Computed values

Compound	Symmetry	System	Functional	Remark	Result	lab value
scandium tantalum oxide (ScTaO$_{4}$)	I$\bar{4}$m2, #119	-	SevenNet-l3i5 (machine-learned potential)	-	lowest optical phonon at the zone centre (negative if imaginary) 108.5 cm⁻¹	-
zirconium selenide (Zr$_{3}$Se)	P6$_{3}$22, #182	-	DFT (PBEsol)	-	lowest optical phonon at the zone centre (negative if imaginary) -29.66 cm⁻¹	-
NaLuO2	I41/amd	-	MACE-MPA-0 (machine-learned potential)	-	lowest optical phonon at the zone centre (negative if imaginary) 94.94 cm⁻¹	-
zinc selenide (ZnSe)	P4/nmm, #129	+3% biaxial strain in the (001) plane	PBE+D3(BJ)	-	lowest optical phonon at the zone centre (negative if imaginary) 72.16 cm⁻¹	-
WTeO$_{6}$	R$\bar{3}$, #148	+3% biaxial strain in the (0001) plane	DFT (PBE)	doubtful	lowest optical phonon at the zone centre (negative if imaginary) 121.0 cm⁻¹	-
SrTi2SnO6	R32	-	SevenNet-l3i5 (machine-learned potential)	-	lowest optical phonon at the zone centre (negative if imaginary) -170.1 cm⁻¹	-
tungsten molybdenum selenide (WMoSe$_{4}$)	P$\bar{6}$m2, #187	+3.6% biaxial strain in the (0001) plane, other dimensions held	GFN1-xTB (tight binding)	-	lowest optical phonon at the zone centre (negative if imaginary) 14.53 cm⁻¹	-
scandium indium gallium oxide (Sc$_{2}$InGaO$_{6}$)	P$\bar{6}$m2, #187	-	SevenNet-0+D3(BJ) (machine-learned potential)	-	lowest optical phonon at the zone centre (negative if imaginary) -126.8 cm⁻¹	-
intermetallic LuIn$_{3}$	Pm$\bar{3}$m, #221	on the lattice of LaIn3	DFT (r2SCAN)	-	lowest optical phonon at the zone centre (negative if imaginary) 66.57 cm⁻¹	-
lead magnesium sulfide (PbMg$_{3}$S$_{4}$)	R3m, #160	-	MACE-MPA-0 (machine-learned potential)	-	lowest optical phonon at the zone centre (negative if imaginary) 17.10 cm⁻¹	-
GeSe	-	nanosheet	PW91	-	lowest optical phonon at the zone centre (negative if imaginary) 67.38 cm⁻¹	-
wurtzite AlN	-	+0.8% biaxial strain in the (10-10) plane	PBE+D3(BJ)	-	lowest optical phonon at the zone centre (negative if imaginary) 234.3 cm⁻¹; mean electronic relative permittivity 4.524	unstrained AlN (P63mc): electronic permittivity 4.6
PdPt$_{5}$GeSi$_{5}$	Pmm2, #25	-	MACE-MPA-0 (machine-learned potential)	-	lowest optical phonon at the zone centre (negative if imaginary) 43.38 cm⁻¹	-
In$_{2}$GeS	R3m, #160	-	SevenNet-0 (machine-learned potential)	-	lowest optical phonon at the zone centre (negative if imaginary) 41.63 cm⁻¹	-
titanium indium carbide (Ti$_{2}$InC)	P6$_{3}$/mmc, #194	at 12 GPa	CHGNet 0.3.0 (machine-learned potential)	-	lowest optical phonon at the zone centre (negative if imaginary) 50.75 cm⁻¹	-
Ba$_{2}$PCl	R$\bar{3}$m, #166	-	DFT (PBEsol)	-	lowest optical phonon at the zone centre (negative if imaginary) 74.77 cm⁻¹	-